formula	symmetry	system	theory	shortest distance from Ga to the nearest Ga [Å]	shortest distance from Ga to the nearest Rh [Å]	shortest distance from Rh to the nearest Rh [Å]
cubic Rh	Fm-3m, No. 225	Ga randomly substituted for Rh, N_defects/N_sites = 2.9/100	GGA-PBEsol	2.81	2.61	2.63